DFT results

tetragonal Ir₂Rh in I4/mmm; MACE-MPA-0 (machine-learned potential); ΔE_f: -0.02 eV atom⁻¹
tetragonal ordered ZrIn₀.₅Al₀.₅ in I4̄m2; HSE06 (remark: doubtful: it includes the strain energy of another functional's geometry); ΔE_f: -0.41 eV atom⁻¹
orthorhombic BaSn₂Te₃ in Pmc2₁; BEEF-vdW (remark: doubtful: it includes the strain energy of another functional's geometry); ΔE_f: -0.75 eV atom⁻¹
monoclinic Cd₂InO₈Sc₃ in Cm; r2SCAN; ΔE_f: -2.64 eV atom⁻¹
tetragonal AgAlHg₂Te₄ in I4̄2m; GAM; ΔE_f: -0.05 eV atom⁻¹
tetragonal In₂NbNi₁₂V in I4/mmm; MACE-MPA-0 (machine-learned potential); ΔE_f: -0.18 eV atom⁻¹
TiSnS3Se in Cm; rVV10; ΔE_f: -0.83 eV atom⁻¹
orthorhombic MgN₂Sn; MS2 (remark: doubtful: it includes the strain energy of another functional's geometry); ΔE_f: -0.48 eV atom⁻¹
orthorhombic As₃Cs₄Mg₂PPb₂ in Fmm2; PET-MAD-S 1.6 (machine-learned potential); ΔE_f: -0.53 eV atom⁻¹
monoclinic O₇Pb₂Ta₂ in C2/m; SCAN (remark: doubtful: it includes the strain energy of another functional's geometry); ΔE_f: -2.41 eV atom⁻¹
tetragonal BeCa₂N₂ in I4/mmm; r2SCAN; ΔE_f: -1.18 eV atom⁻¹
orthorhombic C₂NTa₃ in Ama2; rSCAN (remark: doubtful: it includes the strain energy of another functional's geometry); ΔE_f: -0.66 eV atom⁻¹
rhombohedral AgCo₃NbNi in R3m; PET-OMat-S (machine-learned potential); ΔE_f: -0.01 eV atom⁻¹
rhombohedral Cl₆LiMn₂Na in R3; r²SCAN+rVV10; ΔE_f: -1.86 eV atom⁻¹
tetragonal Al₂CuIrRu₂ in P4/mmm; HSE06 (remark: doubtful: it includes the strain energy of another functional's geometry); ΔE_f: -0.47 eV atom⁻¹
Mn5FeCo6 in Cmmm; HSE06 (remark: doubtful: it includes the strain energy of another functional's geometry); ΔE_f: -0.01 eV atom⁻¹
HgP2 in Cm; r²SCAN+SOC (remark: doubtful: it includes the strain energy of another functional's geometry); ΔE_f: 0.04 eV atom⁻¹
orthorhombic Pd₇PtW in Imm2; PET-OMAD-S (machine-learned potential); ΔE_f: -0.17 eV atom⁻¹
orthorhombic Hf₂SeTa₂Te in Imma; r²SCAN+D3(BJ); ΔE_f: -0.69 eV atom⁻¹
FeRu3CoNi2 in Amm2; PBEsol (remark: doubtful); ΔE_f: 0.12 eV atom⁻¹
triclinic AsGa₃In₃NP₄ in P1; HSE06; ΔE_f: -0.32 eV atom⁻¹
hexagonal Al₄Pd₂Sc₃ in P6̄; LDA (remark: doubtful: it includes the strain energy of another functional's geometry); ΔE_f: -0.77 eV atom⁻¹
Zr3NbSe8 in R-3m, sheet, 1 layer; PET-OMat-S (machine-learned potential) (remark: doubtful: it includes the strain energy of another functional's geometry); ΔE_f: -1.19 eV atom⁻¹
tetragonal Ag₂SnY₂ in P4/mbm; PET-OMat-S (machine-learned potential); ΔE_f: -0.46 eV atom⁻¹
Y2Pt10Al3Ga in Amm2; PBEsol; ΔE_f: -1.02 eV atom⁻¹
tetragonal GaGe₂Sb in I4̄2d; PBEsol+D3(BJ) (remark: doubtful: it includes the strain energy of another functional's geometry); ΔE_f: 0.07 eV atom⁻¹
trigonal NaRhS₂ in P3̄m1; SevenNet-l3i5 (machine-learned potential); ΔE_f: -0.73 eV atom⁻¹
tetragonal Ag₂RuV in P4/nmm; SCAN+rVV10 (remark: doubtful: it includes the strain energy of another functional's geometry); ΔE_f: -0.08 eV atom⁻¹
tetragonal CrRh₈ in I4/mmm; PBEsol; ΔE_f: -0.07 eV atom⁻¹
triclinic I₈NbO₂Rb₂V in P1̄; r²SCAN+D3(BJ); ΔE_f: -1.45 eV atom⁻¹
ScTi3Co8 in R3m; r2SCAN (remark: doubtful: a missing or small moment may come from starting with too little spin, or none); ΔE_f: -0.14 eV atom⁻¹
trigonal H₉Li₂MgNi₃ in P3̄m1; mBEEF (remark: doubtful: it includes the strain energy of another functional's geometry); ΔE_f: -0.21 eV atom⁻¹